Calculated properties

Within RPBE on rescaled r²SCAN geometries, the Cu-F complex (substitutional Cu and off-center substitutional F on two Mo sites) in Mo (molybdenum) (Im-3m, No. 229) (108-site supercell) (remark: the same calculation in r2SCAN missed its lab check on indium's pairs in Cu and Ag; may include binding to the vacancy beside F; the interaction reaches far, so further shells and periodic images may matter) is found to have a binding energy (of the most stable configuration found, positive if they attract) of 0.507 eV.